Relaxed structures from a DFT study of Pt on Al's site in Ga7AlAs8 (F-43m)

They can include metastable forms and reference structures, such as a clean host or a free molecule. Learned potentials proposed many of the starting structures, and made any amorphous part.

A periodic cell (Al7As64Ga56Pt, atomic moments summing to 0.6 μB), relaxed in r2SCAN:
128
Lattice="-11.3396 0 11.3396 0 11.3396 11.3396 -11.3396 11.3396 0" pbc="T T T"
As -1.403 1.419 1.421
As -4.247 4.254 1.411
As -7.085 7.083 1.415
As -9.924 9.912 1.414
Ga -2.83 0.005 2.831
Ga -5.669 2.842 2.83
Ga -8.504 5.668 2.837
Ga -8.504 11.332 2.832
As -4.246 1.427 4.248
As -7.082 4.256 4.255
As -1.407 4.256 4.251
As -9.926 7.082 4.255
As -4.25 7.084 4.252
As -12.756 9.925 4.252
As -7.087 9.914 4.252
As -9.905 12.76 4.252
Ga -5.67 0.015 5.665
Ga -8.508 2.844 5.669
Ga -2.829 2.843 5.67
Al -5.669 5.676 5.67
Ga -8.507 8.501 5.673
Al -11.337 11.348 5.674
Ga -5.669 11.328 5.673
As -7.088 1.426 7.088
As -9.929 4.257 7.088
As -4.253 4.257 7.084
As -12.791 7.078 7.082
As -7.087 7.086 7.09
As -1.41 7.082 7.085
As -9.933 9.916 7.082
As -4.247 9.915 7.091
As -15.584 9.955 7.094
As -7.08 12.743 7.096
As -12.746 12.771 7.087
As -9.901 15.595 7.073
Ga -8.503 0 8.502
Ga -11.342 2.835 8.511
Ga -5.667 2.843 8.508
Ga -8.508 5.672 8.507
Ga -16.994 8.514 8.49
Ga -11.358 8.495 8.495
Ga -5.67 8.503 8.509
Ga -8.511 11.325 8.504
Ga -2.821 11.322 8.512
Ga -14.162 11.36 8.513
Ga -5.642 14.111 8.54
Ga -11.325 14.183 8.505
Ga -14.172 17.008 8.504
As -9.916 1.417 9.925
As -12.744 4.254 9.933
As -7.087 4.257 9.928
As -15.592 7.082 9.907
As -9.935 7.086 9.917
As -4.25 7.084 9.924
As -18.423 9.926 9.922
As -12.758 9.923 9.922
As -7.085 9.923 9.926
As -1.4 9.902 9.924
As -15.589 12.767 9.929
As -9.92 12.756 9.922
As -12.749 15.597 9.923
As -7.064 15.585 9.906
As -9.892 18.417 9.9
As -4.227 12.719 9.952
Ga -14.161 2.834 11.339
Ga -17.005 5.672 11.332
Al -11.333 5.665 11.345
Ga -5.674 5.68 11.348
Ga -14.177 8.498 11.334
Ga -8.515 8.504 11.33
Ga -22.674 11.338 11.337
Al -17.005 11.348 11.34
Ga -11.342 11.341 11.341
Al -5.673 11.342 11.343
Ga -19.844 14.179 11.348
Ga -14.169 14.181 11.345
Ga -8.508 14.189 11.33
Al -11.338 17.008 11.338
Ga -14.174 19.842 11.343
As -15.596 9.92 12.749
As -4.243 9.942 12.738
As -7.088 12.775 12.744
As -9.91 4.263 12.763
As -12.755 7.085 12.752
As -7.097 7.101 12.753
As -9.924 9.928 12.756
As -18.428 12.757 12.764
As -12.761 12.759 12.763
As -15.604 15.59 12.762
As -9.929 15.6 12.757
As -12.779 18.422 12.779
Ga -5.698 8.562 14.137
Ga -14.17 5.67 14.172
Ga -17.006 8.501 14.172
Ga -11.338 8.501 14.173
Ga -14.175 11.327 14.175
Ga -8.524 11.379 14.16
Ga -22.661 14.181 14.173
Ga -17.012 14.174 14.196
Ga -11.362 14.195 14.181
Ga -19.808 16.994 14.196
Ga -14.242 17.006 14.224
Ga -11.344 19.84 14.179
As -9.907 7.09 15.585
As -12.749 9.921 15.596
As -7.104 9.97 15.567
As -15.592 12.747 15.597
As -9.94 12.779 15.592
As -18.36 15.649 15.636
As -12.793 15.599 15.617
As -15.715 18.497 15.597
Ga -14.169 8.501 17.009
Ga -8.493 8.529 16.982
Al -11.334 11.341 17.007
Ga -14.181 14.142 17.041
Ga -19.803 14.181 17.007
Ga -22.664 17.017 17.003
Ga -11.353 17.015 17.014
Ga -14.207 19.848 17.01
Pt -16.906 17.005 17.067
As -18.363 18.463 18.329
As -9.919 9.927 18.42
As -12.741 12.735 18.439
As -15.611 15.524 18.464
Ga -19.776 16.998 19.787
Ga -14.196 16.967 19.836
Ga -22.661 19.837 19.834
Ga -19.837 19.841 22.673

A periodic cell (Al7As64Ga56Pt, charge +1), relaxed in r2SCAN:
128
Lattice="-11.3396 0 11.3396 0 11.3396 11.3396 -11.3396 11.3396 0" pbc="T T T"
Ga -2.831 2.832 0.009
Ga -5.662 5.671 0.016
As -1.41 1.409 1.417
As -4.246 4.249 1.426
As -7.081 7.091 1.425
As -9.917 9.92 1.412
Ga -5.669 2.833 2.84
Ga -0.002 2.835 2.834
Ga -8.497 5.669 2.84
Ga -11.335 8.5 2.833
As -1.42 4.252 4.249
As -12.75 9.922 4.244
As -9.923 12.757 4.243
As -4.25 1.411 4.251
As -7.081 4.253 4.255
As -9.915 7.091 4.253
As -4.251 7.091 4.253
As -7.083 9.933 4.252
Ga -8.499 2.834 5.666
Ga -2.838 2.834 5.667
Ga -11.33 5.674 5.67
Al -5.667 5.673 5.666
Ga -8.498 8.512 5.669
Al -11.337 11.341 5.673
As -7.083 1.411 7.08
As -9.915 4.253 7.084
As -4.254 4.254 7.079
As -12.752 7.088 7.086
As -7.081 7.091 7.079
As -1.419 7.091 7.079
As -15.589 9.912 7.08
As -9.917 9.93 7.08
As -4.25 9.933 7.081
As -12.758 12.754 7.078
As -7.083 12.768 7.085
As -9.926 15.594 7.081
Ga -11.33 2.833 8.499
Ga -5.666 2.833 8.494
Ga -14.156 5.69 8.528
Ga -8.5 5.678 8.495
Ga -2.837 5.67 8.493
Ga -16.985 8.486 8.5
Ga -11.33 8.519 8.502
Ga -5.67 8.513 8.494
Ga -14.17 11.341 8.502
Ga -8.507 11.349 8.502
Ga -11.348 14.173 8.502
Ga -5.679 14.176 8.522
Ga -8.5 16.983 8.511
As -9.916 1.406 9.914
As -12.744 4.239 9.931
As -7.086 4.253 9.908
As -15.582 7.09 9.94
As -9.922 7.091 9.914
As -4.252 7.092 9.909
As -18.423 9.909 9.913
As -12.754 9.927 9.921
As -7.082 9.933 9.912
As -1.408 9.919 9.913
As -15.595 12.754 9.914
As -9.92 12.768 9.92
As -4.24 12.753 9.929
As -12.757 15.599 9.915
As -7.083 15.59 9.942
As -9.914 18.426 9.917
Ga -8.499 2.834 11.325
Al -11.335 5.687 11.335
Ga -5.671 5.675 11.32
Ga -19.836 8.498 11.338
Ga -8.509 8.521 11.319
Ga -2.832 8.501 11.33
Al -17.002 11.338 11.333
Al -5.677 11.34 11.337
Ga -11.339 11.351 11.336
Ga -14.173 14.174 11.324
Al -11.333 17.001 11.334
Ga -14.164 8.522 11.355
Ga -8.509 14.171 11.357
As -9.927 4.24 12.743
As -7.088 7.094 12.736
As -4.241 9.927 12.743
As -18.43 12.76 12.749
As -15.592 15.601 12.741
As -12.746 18.433 12.743
As -12.751 7.089 12.757
As -15.592 9.935 12.761
As -9.922 9.928 12.75
As -12.756 12.769 12.754
As -7.081 12.752 12.762
As -9.922 15.598 12.764
Ga -8.514 5.688 14.147
Ga -14.172 5.678 14.176
Ga -17.002 8.513 14.178
Ga -11.345 8.52 14.169
Ga -5.675 8.505 14.154
Ga -19.84 11.343 14.171
Ga -8.508 11.34 14.173
Ga -14.17 11.353 14.173
Ga -17.001 14.193 14.165
Ga -11.336 14.176 14.178
Ga -14.172 17.008 14.161
Ga -14.174 22.674 14.175
As -9.925 7.084 15.582
As -12.756 9.933 15.592
As -7.078 9.912 15.585
As -15.594 12.775 15.59
As -9.92 12.755 15.595
As -18.427 15.626 15.597
As -12.757 15.606 15.593
As -15.612 18.415 15.591
Ga -11.345 5.672 17.003
Ga -14.175 8.513 17.003
Al -11.334 11.338 17.004
Ga -17.006 11.352 17.006
Ga -19.843 14.185 17.011
Ga -14.187 14.202 17.004
Pt -16.98 16.985 16.984
Ga -19.82 19.814 16.988
Ga -14.173 19.837 17.01
Ga -17.006 22.673 17.005
As -9.905 9.904 18.419
As -12.758 12.765 18.427
As -18.378 18.355 18.405
As -15.618 15.63 18.453
Ga -14.17 11.342 19.84
Ga -22.671 19.836 19.834
Ga -19.834 22.667 19.833
Ga -22.674 22.674 22.674

A periodic cell (Al7As64Ga56Pt, charge -1, atomic moments summing to 1.3 μB), relaxed in r2SCAN with forces of up to 0.13 eV/Å left:
128
Lattice="-11.3396 0 11.3396 0 11.3396 11.3396 -11.3396 11.3396 0" pbc="T T T"
Ga -2.829 2.823 0.006
As -1.415 1.405 1.421
As -4.25 4.252 1.417
As -7.083 7.092 1.414
As -9.921 9.915 1.414
Ga -0.001 2.827 2.831
Ga -8.502 5.675 2.833
As -1.419 4.254 4.248
As -9.933 12.749 4.25
As -4.254 1.411 4.252
As -7.086 4.253 4.251
As -9.92 7.092 4.254
As -4.255 7.093 4.253
As -12.757 9.919 4.254
As -7.085 9.937 4.252
Ga -2.835 2.832 5.667
Ga -11.344 5.673 5.674
Al -5.668 5.67 5.667
Ga -8.501 8.515 5.669
Al -11.342 11.335 5.662
As -7.083 1.41 7.083
As -9.919 4.253 7.089
As -4.253 4.254 7.085
As -12.765 7.088 7.088
As -7.082 7.091 7.082
As -1.416 7.092 7.082
As -15.588 9.909 7.084
As -9.917 9.935 7.087
As -4.251 9.936 7.087
As -12.753 12.755 7.082
As -7.075 12.793 7.081
As -9.913 15.595 7.079
Ga -11.333 2.825 8.507
Ga -5.67 2.831 8.502
Ga -14.146 5.649 8.533
Ga -8.503 5.676 8.504
Ga -2.835 5.676 8.502
Ga -11.34 8.51 8.494
Ga -5.669 8.515 8.503
Ga -14.18 11.339 8.498
Ga -8.491 11.367 8.487
Ga -11.338 14.185 8.495
As -9.914 1.404 9.917
As -12.732 4.238 9.946
As -7.086 4.254 9.921
As -15.583 7.09 9.919
As -9.925 7.093 9.919
As -4.255 7.093 9.923
As -18.417 9.908 9.91
As -12.755 9.93 9.922
As -7.088 9.939 9.914
As -1.413 9.913 9.92
As -4.244 12.738 9.945
As -15.594 12.756 9.925
As -9.918 12.769 9.919
As -12.758 15.597 9.921
As -7.078 15.595 9.914
As -9.916 18.417 9.915
Ga -17.004 5.672 11.332
Al -11.335 5.671 11.339
Ga -5.673 5.674 11.347
Ga -14.18 8.514 11.341
Ga -8.499 8.514 11.33
Al -17.016 11.333 11.331
Al -5.664 11.333 11.343
Ga -11.338 11.352 11.338
Ga -19.845 14.166 11.335
Ga -14.184 14.187 11.343
Ga -8.496 14.187 11.338
Al -11.337 17.013 11.335
Ga -14.171 19.844 11.346
Ga -11.337 22.671 11.337
As -9.938 4.242 12.738
As -4.251 9.926 12.749
As -18.425 12.753 12.747
As -12.755 7.093 12.751
As -7.093 7.097 12.755
As -15.591 9.939 12.761
As -9.92 9.931 12.755
As -12.758 12.77 12.759
As -7.083 12.755 12.751
As -15.598 15.601 12.769
As -9.924 15.597 12.759
As -12.755 18.42 12.754
Ga -8.524 5.659 14.149
Ga -14.174 5.677 14.17
Ga -17.009 8.516 14.173
Ga -11.346 8.516 14.175
Ga -19.85 11.346 14.165
Ga -8.5 11.343 14.179
Ga -14.189 11.37 14.187
Ga -17.049 14.208 14.19
Ga -11.348 14.19 14.187
Ga -5.669 14.171 14.172
Ga -14.206 17.046 14.201
Ga -16.989 19.835 14.178
Ga -11.347 19.843 14.17
Ga -14.175 22.666 14.174
As -9.922 7.094 15.579
As -12.763 9.94 15.589
As -7.086 9.914 15.584
As -15.601 12.797 15.602
As -9.928 12.759 15.595
As -18.455 15.646 15.58
As -12.774 15.605 15.602
As -15.653 18.414 15.621
Ga -11.332 5.673 17.002
Ga -14.175 8.516 17.007
Al -11.331 11.331 17.014
Ga -17.007 11.363 17.01
Ga -19.833 14.197 16.971
Ga -8.503 14.171 17.009
Pt -16.963 16.906 17.017
Ga -19.815 19.814 17.016
Ga -14.198 19.818 16.981
Ga -17.008 22.66 17.006
Ga -14.182 14.197 17.052
As -9.912 9.91 18.418
As -12.74 12.745 18.428
As -18.372 18.37 18.359
As -15.563 15.6 18.489
Ga -19.812 17.027 19.813
Ga -22.667 19.842 19.844
Ga -17.021 19.807 19.81
Ga -19.839 22.662 19.838
Ga -14.165 11.345 19.852
Ga -16.969 14.18 19.856
Ga -19.844 19.842 22.666

A periodic cell (Al7As64Ga56Pt, charge -2, atomic moments summing to 0.7 μB), relaxed in r2SCAN:
128
Lattice="-11.3396 0 11.3396 0 11.3396 11.3396 -11.3396 11.3396 0" pbc="T T T"
As -1.424 1.406 1.419
As -4.249 4.257 1.407
As -7.081 7.086 1.406
As -9.928 9.907 1.418
Ga -5.665 2.839 2.829
Ga -8.504 5.675 2.83
Ga -8.513 11.336 2.824
Ga -11.337 14.162 2.826
As -1.408 4.256 4.248
As -9.937 12.738 4.247
As -4.251 1.419 4.252
As -7.085 4.257 4.254
As -9.927 7.086 4.255
As -4.25 7.087 4.252
As -12.761 9.918 4.261
As -7.085 9.926 4.251
Ga -8.508 2.837 5.674
Ga -2.828 2.838 5.667
Al -5.668 5.672 5.671
Ga -8.507 8.509 5.67
Al -11.345 11.334 5.661
As -7.087 1.417 7.09
As -9.929 4.254 7.093
As -4.252 4.257 7.088
As -12.766 7.093 7.1
As -7.087 7.087 7.089
As -1.407 7.086 7.084
As -15.589 9.922 7.095
As -9.917 9.935 7.09
As -4.251 9.926 7.087
As -12.744 12.767 7.086
As -7.076 12.788 7.073
As -9.887 15.603 7.069
Ga -5.672 2.837 8.511
Ga -8.509 5.671 8.513
Ga -11.339 8.507 8.502
Ga -5.667 8.508 8.511
Ga -2.825 11.336 8.515
Ga -14.177 11.352 8.499
Ga -8.484 11.363 8.491
Ga -11.317 14.202 8.488
Ga -14.169 17.015 8.508
As -9.921 1.41 9.925
As -12.739 4.246 9.939
As -7.089 4.255 9.933
As -15.589 7.087 9.885
As -9.923 7.094 9.932
As -4.255 7.084 9.932
As -18.424 9.933 9.933
As -12.756 9.933 9.924
As -7.085 9.931 9.925
As -1.421 9.907 9.932
As -4.252 12.749 9.925
As -15.591 12.764 9.932
As -9.914 12.772 9.917
As -12.749 15.598 9.924
As -7.066 15.609 9.876
As -9.919 18.419 9.919
Al -11.338 5.66 11.338
Ga -14.186 8.494 11.324
Al -17.017 11.337 11.335
Al -5.656 11.335 11.345
Ga -11.336 11.354 11.341
Ga -19.85 14.162 11.345
Ga -8.479 14.204 11.312
Al -11.341 17.024 11.343
Ga -11.34 22.669 11.341
Ga -8.491 8.502 11.353
Ga -14.185 14.198 11.353
Ga -17.014 17.011 11.367
Ga -14.173 19.838 11.361
As -9.942 4.244 12.738
As -12.752 7.091 12.749
As -18.431 12.732 12.739
As -7.081 12.768 12.743
As -9.915 15.599 12.745
As -7.095 7.083 12.786
As -15.59 9.926 12.751
As -9.92 9.932 12.76
As -4.264 9.909 12.772
As -12.758 12.769 12.762
As -15.605 15.591 12.787
As -12.769 18.409 12.773
Ga -14.168 5.671 14.168
Ga -17.009 8.507 14.168
Ga -11.329 8.496 14.183
Ga -14.187 11.352 14.185
Ga -8.491 11.351 14.177
Ga -17.07 14.178 14.187
Ga -11.34 14.196 14.181
Ga -19.842 16.948 14.183
Ga -14.227 17.039 14.238
Ga -16.984 19.803 14.232
Ga -11.355 19.84 14.173
Ga -14.175 22.665 14.175
As -9.895 7.09 15.588
As -12.752 9.927 15.589
As -7.094 9.921 15.595
As -15.593 12.782 15.594
As -9.925 12.761 15.592
As -18.413 15.608 15.581
As -12.77 15.587 15.602
As -15.661 18.367 15.697
Ga -19.822 14.193 16.945
Ga -14.167 8.508 17.01
Al -11.335 11.337 17.016
Ga -17.005 11.359 17.005
Ga -22.653 17.015 17.001
Ga -11.359 17.013 17.016
Ga -14.205 19.818 16.99
Ga -17.008 22.669 17.011
Ga -14.165 14.167 17.061
Pt -17.059 16.94 17.057
Ga -19.839 19.85 17.053
As -9.939 9.938 18.43
As -12.733 12.728 18.435
As -15.551 15.619 18.38
As -18.387 18.457 18.365
Ga -16.941 14.211 19.794
Ga -14.171 16.955 19.831
Ga -19.794 17.072 19.786
Ga -17.056 19.84 19.82
Ga -19.847 22.671 19.85
Ga -11.342 14.162 19.853
Ga -22.669 19.845 19.851
Ga -16.999 17.016 22.649
Ga -14.168 14.164 22.672
Ga -19.848 19.845 22.666

A periodic cell (Al7As64Ga56Pt, atomic moments summing to 0.7 μB), relaxed in r2SCAN:
128
Lattice="-11.3396 0 11.3396 0 11.3396 11.3396 -11.3396 11.3396 0" pbc="T T T"
Ga -2.825 2.831 0.006
As -1.403 1.421 1.424
As -4.247 4.254 1.415
As -7.086 7.086 1.416
As -9.922 9.918 1.422
Ga -2.828 0.008 2.837
Ga -5.671 2.842 2.831
Ga -5.666 8.501 2.833
As -1.406 4.257 4.25
As -4.247 1.43 4.25
As -7.087 4.257 4.253
As -9.929 7.084 4.255
As -4.25 7.084 4.253
As -12.758 9.927 4.253
As -7.087 9.917 4.252
As -9.912 12.756 4.257
Ga -5.67 0.016 5.665
Ga -8.51 2.843 5.669
Ga -2.828 2.846 5.669
Al -5.669 5.671 5.668
Ga -8.506 8.499 5.671
Al -11.338 11.341 5.675
Ga -5.667 11.331 5.671
As -7.089 1.428 7.088
As -9.932 4.257 7.088
As -4.252 4.258 7.086
As -12.782 7.082 7.081
As -7.086 7.083 7.088
As -1.407 7.086 7.087
As -15.597 9.937 7.088
As -9.931 9.915 7.083
As -4.247 9.917 7.091
As -7.082 12.742 7.097
As -12.748 12.768 7.083
As -9.895 15.606 7.083
Ga -11.342 2.832 8.508
Ga -5.668 2.843 8.507
Ga -8.509 5.671 8.506
Ga -11.355 8.501 8.5
Ga -5.671 8.502 8.507
Ga -19.84 11.344 8.508
Ga -8.513 11.327 8.505
Ga -2.823 11.329 8.511
Ga -14.171 11.356 8.503
Ga -5.665 14.137 8.537
Ga -11.326 14.189 8.498
Ga -14.169 17.01 8.503
As -9.919 1.422 9.927
As -12.759 4.25 9.924
As -7.088 4.256 9.927
As -15.594 7.09 9.919
As -9.931 7.087 9.919
As -4.25 7.086 9.923
As -18.426 9.925 9.922
As -12.762 9.927 9.92
As -7.086 9.923 9.924
As -1.403 9.915 9.927
As -4.235 12.732 9.946
As -15.593 12.763 9.925
As -9.922 12.761 9.918
As -12.747 15.6 9.919
As -7.083 15.588 9.92
As -9.91 18.426 9.921
Al -11.336 5.674 11.341
Ga -5.669 5.673 11.345
Ga -19.842 8.506 11.337
Ga -14.171 8.503 11.342
Ga -8.513 8.508 11.331
Ga -22.671 11.338 11.344
Al -17.006 11.338 11.336
Ga -11.343 11.347 11.338
Al -5.677 11.339 11.342
Ga -19.838 14.174 11.348
Ga -14.171 14.185 11.335
Ga -8.511 14.184 11.341
Al -11.334 17.016 11.337
Ga -14.168 19.841 11.341
As -4.236 9.945 12.741
As -9.91 4.257 12.763
As -12.747 7.087 12.758
As -7.086 7.1 12.753
As -15.593 9.922 12.753
As -9.924 9.929 12.753
As -18.421 12.75 12.755
As -12.764 12.761 12.756
As -7.088 12.764 12.752
As -15.59 15.595 12.76
As -9.932 15.597 12.759
As -12.755 18.426 12.755
Ga -5.674 8.548 14.147
Ga -14.169 5.672 14.173
Ga -11.329 8.504 14.178
Ga -19.84 11.339 14.174
Ga -14.169 11.328 14.175
Ga -8.517 11.361 14.17
Ga -22.662 14.177 14.18
Ga -17.003 14.171 14.177
Ga -11.357 14.187 14.18
Ga -19.808 17.013 14.193
Ga -14.201 17.033 14.188
Ga -8.508 17.009 14.174
Ga -11.347 19.842 14.176
As -9.898 7.089 15.596
As -12.747 9.918 15.596
As -7.089 9.944 15.583
As -15.589 12.745 15.589
As -9.934 12.768 15.594
As -18.372 15.603 15.619
As -12.787 15.597 15.599
As -15.647 18.456 15.573
Ga -14.169 8.501 17.009
Al -11.331 11.335 17.011
Ga -19.814 14.181 17.017
Ga -14.19 14.163 17.027
Ga -22.664 17.013 17.006
Pt -16.949 16.991 16.996
Ga -11.356 17.009 17.008
Ga -14.203 19.846 17.006
Ga -19.817 19.85 17.014
As -9.911 9.924 18.43
As -12.748 12.744 18.432
As -15.64 15.551 18.437
As -18.371 18.409 18.385
Ga -19.808 17.029 19.831
Ga -14.207 16.996 19.83
Ga -22.663 19.84 19.845
Ga -17.012 19.848 19.838
Ga -17.008 17.009 22.676

A periodic cell (Al3As32Ga28Pt, atomic moments summing to 0.7 μB), relaxed in r2SCAN:
64
Lattice="0 11.3396 0 -11.3396 0 0 0 0 11.3396" pbc="T T T"
Ga -8.512 2.828 0.008
As -7.085 1.428 1.433
As -1.419 1.425 1.416
As -9.934 4.25 1.412
As -4.251 4.269 1.421
As -7.084 7.093 1.42
As -1.398 7.109 1.395
As -9.914 9.929 1.412
As -4.242 9.945 1.402
Ga -8.501 0 2.842
Ga -2.835 0.014 2.832
Ga -0.002 2.836 2.839
Ga -8.509 5.676 2.827
Ga -2.815 5.708 2.809
Ga -11.338 8.521 2.824
Ga -5.635 8.511 2.816
Ga -5.669 2.887 2.865
As -1.428 4.27 4.247
As -9.937 7.085 4.243
As -4.223 7.11 4.218
As -1.406 9.944 4.239
As -9.929 1.412 4.252
As -4.264 1.434 4.259
As -7.119 4.306 4.325
As -7.074 9.908 4.251
Pt -5.626 5.723 5.622
Ga -8.471 8.454 5.649
Ga -2.821 8.51 5.629
Ga -5.676 0.003 5.674
Al -0.001 0.003 5.651
Ga -8.517 2.837 5.667
Ga -2.873 2.889 5.666
Ga -0.002 5.669 5.676
As -7.092 1.424 7.089
As -1.438 1.429 7.08
As -9.939 4.239 7.095
As -4.331 4.309 7.119
As -7.089 6.961 7.089
As -1.424 7.094 7.08
As -9.909 9.908 7.076
As -4.254 9.908 7.071
Ga -2.846 0 8.497
Ga -5.672 2.837 8.514
Ga -0.012 2.827 8.507
Ga -8.534 5.646 8.529
Ga -2.83 5.678 8.507
Ga -11.335 8.503 8.497
Ga -5.654 8.457 8.47
Ga -8.499 11.333 8.494
As -9.922 1.408 9.918
As -4.256 1.412 9.925
As -7.1 4.24 9.935
As -1.415 4.249 9.929
As -9.932 7.093 9.929
As -4.246 7.087 9.934
As -7.082 9.909 9.906
As -1.416 9.929 9.909
Al -5.656 0.003 11.337
Ga -0.001 0.002 11.336
Ga -2.842 2.835 11.337
Ga -5.679 5.67 11.337
Al -0.002 5.685 11.337
Ga -8.501 8.504 11.332
Ga -2.827 8.522 11.336

A periodic cell (Al3As32Ga28Pt, charge +2, net moment 1 μB), relaxed in HSE06:
64
Lattice="0 11.3396 0 -11.3396 0 0 0 0 11.3396" pbc="T T T"
Al -0.005 5.694 0.004
Ga -2.821 8.517 0.001
Al -5.644 11.333 0.004
As -7.09 1.425 1.419
As -1.413 1.42 1.411
As -9.913 4.248 1.419
As -4.245 4.262 1.404
As -7.076 7.093 1.404
As -1.421 7.096 1.419
As -9.919 9.925 1.411
As -4.242 9.918 1.42
Ga -8.505 0.006 2.828
Ga -11.331 2.832 2.828
Ga -5.616 2.84 2.823
Ga -8.499 5.723 2.824
Ga -2.825 5.658 2.824
Ga -5.681 8.513 2.824
Ga -0.001 8.516 2.821
Ga -2.822 11.337 2.821
As -9.921 1.416 4.248
As -4.252 1.405 4.25
As -1.407 4.262 4.243
As -7.074 9.932 4.244
As -1.421 9.917 4.241
As -7.082 4.256 4.292
As -9.934 7.085 4.251
As -4.279 7.06 4.278
Ga -2.828 2.842 5.614
Ga -8.495 8.51 5.613
Al -0.005 11.333 5.644
Ga -5.673 0.005 5.673
Ga -8.521 2.818 5.697
Ga -11.334 5.664 5.672
Pt -5.68 5.658 5.673
Ga -2.824 8.513 5.681
As -7.088 1.412 7.086
As -1.422 1.427 7.087
As -9.926 4.252 7.087
As -4.299 4.263 7.079
As -7.075 7.04 7.078
As -1.405 7.093 7.075
As -9.911 9.916 7.086
As -4.245 9.931 7.074
Ga -8.504 0.003 8.502
Ga -2.829 0.008 8.504
Ga -11.335 2.835 8.502
Ga -5.698 2.819 8.519
Ga -8.518 5.64 8.52
Ga -2.825 5.725 8.498
Ga -11.33 8.511 8.505
Ga -5.613 8.513 8.498
As -9.923 1.415 9.921
As -4.25 1.417 9.92
As -1.421 4.249 9.91
As -7.087 4.25 9.926
As -9.922 7.088 9.919
As -4.252 7.086 9.934
As -7.089 9.917 9.91
As -1.414 9.926 9.916
Ga -11.335 0.003 11.334
Ga -8.504 2.834 11.333
Ga -2.829 2.833 11.33
Ga -5.674 5.664 11.333
Ga -8.506 8.509 11.33

A periodic cell (Al3As32Ga28Pt, charge +1), relaxed in HSE06:
64
Lattice="0 11.3396 0 -11.3396 0 0 0 0 11.3396" pbc="T T T"
Ga -8.511 2.824 0.017
Ga -5.677 5.657 -0.001
As -7.079 1.431 1.442
As -1.412 1.423 1.412
As -9.903 4.256 1.441
As -4.242 4.268 1.419
As -7.067 7.093 1.418
As -1.388 7.101 1.388
As -9.914 9.924 1.411
As -4.235 9.947 1.389
Ga -2.82 0.002 2.822
Ga -11.337 2.835 2.839
Ga -2.802 5.699 2.8
Ga -11.333 8.515 2.822
Ga -5.638 8.533 2.8
Ga -8.501 11.337 2.839
Ga -5.628 2.869 2.864
Ga -8.467 5.708 2.864
As -9.922 1.413 4.249
As -1.423 4.268 4.243
As -4.215 7.12 4.198
As -7.067 9.913 4.244
As -1.393 9.942 4.237
As -4.255 1.401 4.254
As -9.934 7.081 4.255
As -7.071 4.266 4.384
Ga -2.871 2.872 5.63
Pt -5.601 5.737 5.609
Ga -8.464 8.465 5.631
Ga -2.811 8.524 5.634
Al -11.334 0.002 5.654
Ga -8.526 2.811 5.703
Ga 0 5.658 5.676
Ga -5.678 11.335 5.677
As -7.099 1.397 7.098
As -1.442 1.433 7.077
As -9.94 4.237 7.099
As -4.396 4.258 7.083
As -7.08 6.938 7.085
As -1.423 7.091 7.065
As -9.903 9.894 7.076
As -4.244 9.912 7.066
Ga -5.708 2.801 8.537
Ga -0.015 2.826 8.507
Ga -8.537 5.628 8.539
Ga -2.867 5.708 8.468
Ga -11.338 8.499 8.497
Ga -5.629 8.468 8.468
Ga -8.509 11.32 8.507
Ga -2.837 11.337 8.498
As -9.924 1.411 9.921
As -4.247 1.408 9.925
As -7.102 4.234 9.944
As -1.441 4.257 9.901
As -9.928 7.09 9.926
As -4.254 7.082 9.936
As -7.079 9.894 9.901
As -1.411 9.924 9.912
Ga -11.337 0.001 11.336
Al -5.657 0.002 11.333
Ga -2.837 2.836 11.335
Al -11.333 5.679 11.333
Ga -8.5 8.5 11.337
Ga -2.82 8.517 11.334

A periodic cell (Al3As32Ga28Pt, net moment 1 μB), relaxed in HSE06:
64
Lattice="0 11.3396 0 -11.3396 0 0 0 0 11.3396" pbc="T T T"
Ga -8.491 2.845 0.004
Ga -2.844 2.839 0.003
Ga -5.675 5.66 0
Ga -8.496 8.492 0.003
As -7.074 1.442 1.438
As -1.413 1.424 1.412
As -9.895 4.261 1.438
As -4.244 4.271 1.433
As -7.064 7.091 1.433
As -1.4 7.092 1.386
As -9.913 9.923 1.411
As -4.244 9.936 1.388
Ga -8.495 0.001 2.834
Ga -2.828 -0.001 2.817
Ga -11.334 2.84 2.835
Ga -2.814 5.711 2.832
Ga -11.337 8.508 2.815
Ga -5.625 8.521 2.833
Ga -5.642 2.878 2.891
Ga -8.46 5.694 2.89
As -9.93 1.405 4.242
As -1.421 4.256 4.244
As -4.203 7.132 4.234
As -7.079 9.915 4.245
As -1.384 9.951 4.229
As -4.245 1.403 4.255
As -9.936 7.092 4.254
As -7.095 4.245 4.403
Pt -5.621 5.717 5.603
Ga -2.798 8.537 5.633
Al -11.333 0.002 5.663
Ga -8.543 2.793 5.71
Ga -2.829 2.831 5.659
Ga -0.004 5.661 5.67
Ga -8.505 8.505 5.657
Ga -5.674 11.332 5.67
As -4.338 4.22 7.021
As -7.119 6.996 7.021
As -7.092 1.395 7.1
As -1.415 1.41 7.092
As -9.943 4.243 7.101
As -1.424 7.09 7.07
As -9.924 9.921 7.091
As -4.246 9.911 7.07
Ga -2.876 5.671 8.445
Ga -5.664 8.458 8.443
Ga -5.669 2.818 8.501
Ga -0.01 2.828 8.517
Ga -8.519 5.664 8.503
Ga 0 8.496 8.504
Ga -8.506 11.326 8.516
Ga -2.84 11.335 8.504
As -9.916 1.418 9.933
As -4.252 1.41 9.928
As -7.085 4.251 9.909
As -1.441 4.259 9.908
As -9.925 7.085 9.928
As -4.264 7.071 9.906
As -7.077 9.894 9.906
As -1.415 9.92 9.916
Ga -11.338 -0.001 11.338
Al -5.661 0.003 11.336
Al -11.332 5.675 11.335
Ga -2.835 8.501 11.321
